Simulation summary

Q: What does DFT (PBEsol) give for RbKMg6Cd2P6 in Fmm2 (remark: doubtful)?
A: The hole effective mass m_h* harmonically averaged over directions is 0.785 m₀.

Q: What does HSE06 hybrid DFT give for the (010) SnRhY2 surface in P21/m (thickness t = 3.9 Å)?
A: The calculated band-gap energy is 0.0 eV.

Q: What does r2SCAN meta-GGA give for a thin film exposing the (110) face of InZnSr4 (thickness ~8 Å, Al replacing the outermost In atoms)?
A: The density of states within about 0.2 eV of the Fermi energy is 0.845 states/eV per atom.

Q: What does r2SCAN meta-GGA give for Mn_Mg (site 3 of 3) in AlAg6Mg5 in C2/m (1 of 10 replaced)?
A: The lattice parameter along the a axis is 7.997 Å, the cell parameter along the b axis is 13.90 Å, the c-axis lattice parameter is 4.635 Å, the mean distance between the dopant and its 14 nearest neighbours is 3.017 Å and the ΔV/V (per-atom volumes) is -0.632 %.

Q: What does r2SCAN+D3(BJ) give for the (010) Al6PAs5 surface in Cm (thickness t = 18.0 Å)?
A: The E_vac − E_VBM is 5.7 eV.

Task: estimate the PET-MAD-S 1.6 (machine-learned potential) result for Nb6PtGa in I4/mmm.
Answer: K_0 169 GPa

Task: estimate the r2SCAN meta-GGA result for NiCuV2 in C2/m.
Answer: volumetric mass density 7.778 g/cm^3, average nearest-neighbour interatomic distance 2.450 Å, lattice parameter along the a axis 8.401 Å, cell parameter along the b axis 4.922 Å, c-axis lattice parameter 6.233 Å and lattice parameter β (conventional cell) 132.0 °

Task: estimate the HSE06 hybrid DFT result for AlGa3SeTe5 in Cm.
Answer: calculated band-gap energy 1.3 eV

Task: estimate the SOGGA result for Zr_Hf (site 2 of 2) in HfAs in R3m (1 of 14 replaced).
Answer: substitution energy E_sub -0.4 eV

Task: estimate the DFT (PBEsol) result for the (101) surface of Ta5RhPt4 in P4/mmm (8.3 Å film).
Answer: density of states within about 0.2 eV of the Fermi energy 0.941 states/eV per atom

Task: estimate the PET-OMAD-S (machine-learned potential) result for Cu4YAs2 in P42/mnm.
Answer: formation energy -0.5 eV per atom

Q: What does DFT (PBEsol) give for V2TaN in C2/m?
A: The mean atomic volume is 12 Å3/atom.

Q: What does DFT (PBEsol) give for Zn6Ag5Au in Cmmm?
A: The K_0 is 120 GPa.

Q: What does r2SCAN+SOC give for the (110) Pd3Ta2 surface in I4/mmm (thickness t = 4.0 Å)?
A: The workfunction is 4.3 eV.

Q: What does SCAN+rVV10 give for a two-dimensional crystal of orthorhombic CuGeO3 in Pmma (2 layers thick) (remark: not the ground state)?
A: The CBM depth below vacuum is 5.7 eV.

Q: What does TM give for Ga_In (site 2 of 3) in In5Se6 in C2/m (1 of 15 replaced)?
A: The density of states within about 0.4 eV of the Fermi energy is 0.249 states/eV per atom.

Task: estimate the DFT-LDA result for the (11-20) ZnCd3STe3 surface in R3m (thickness t = 6.6 Å).
Answer: CBM depth below vacuum 4.0 eV

Q: What does SG4 give for the (11-20) In2Ti2N surface in R-3m (thickness t = 10.9 Å) (remark: doubtful: it includes the strain energy of another functional's geometry)?
A: The surface formation energy is 1.5 J m-2.

Task: estimate the r2SCAN meta-GGA result for P_Se in Cu2BeGeSe4 in I-42m (1 of 16 replaced).
Answer: density of states within about 0.4 eV of the Fermi energy 0.247 states/eV per atom

Task: estimate the r2SCAN+SOC result for P_Se (site 2 of 2) in BiSc4AsSe2 in P2/m (1 of 8 replaced) (remark: doubtful: it includes the strain energy of another functional's geometry).
Answer: substitution energy E_sub -0.2 eV

Task: estimate the HSE12 result for Sn2Pt3S2Se8 in P3m1.
Answer: density of states within about 0.4 eV of the Fermi energy 0.045 states/eV per atom

Task: estimate the r2SCAN+D3(BJ) result for a two-dimensional crystal of 1T-HfTe2 in P-3m1 (2 layers thick).
Answer: workfunction 4.8 eV

Task: estimate the r2SCAN meta-GGA result for Mo_V in VNb2Hf2C5 in R3m (1 of 4 replaced).
Answer: density of states within about 0.4 eV of the Fermi energy 0.296 states/eV per atom

Q: What does HSE06 hybrid DFT give for the (100) Al2InNP2 surface in Imm2 (thickness t = 7.5 Å)?
A: The surface formation energy is 1.0 J m-2.

Task: estimate the r2SCAN meta-GGA result for PdCrMo2N in P4/mmm (remark: doubtful).
Answer: total magnetic moment per atom 0.2 μB/atom

Q: What does DFT-LDA give for the (110) La2Sb surface in Pnma (thickness t = 8.1 Å)?
A: The workfunction is 3.2 eV.

Q: What does r2SCAN meta-GGA give for a neutral O vacancy (next to 2 Co, 1 Fe and 1 Ni) in CoFeNiO4 in Imma (28-atom cell)?
A: The highest spin moment of any atom is 3.778 μB.

Q: What does B3PW91 give for CaSr3F8 in I4/mmm?
A: The calculated widest gap in the density of states around E_F is 9.374 eV and the calculated energy of the lowest unoccupied state relative to the highest occupied state is 9.374 eV.

Q: What does SCAN give for a two-dimensional crystal of InSbSe3 in Cmc21 (number of layers: 1) (remark: doubtful: it includes the strain energy of another functional's geometry)?
A: The formation energy is -0.4 eV per atom.

Q: What does DFT-LDA give for the (11-20) Sn2InTe3 surface in P-3m1 (thickness t = 8.8 Å)?
A: The E_vac − E_VBM is 4.7 eV.

Q: What does PET-OMAD-S (machine-learned potential) give for Cd2Zn2SSe2Te in Amm2?
A: The formation energy is -0.5 eV per atom.

Task: estimate the DFT (PBEsol) result for Ti_La (site 1 of 2) in triclinic W2La2O9 (1 of 4 replaced).
Answer: calculated energy of the lowest unoccupied state relative to the highest occupied state 0.054 eV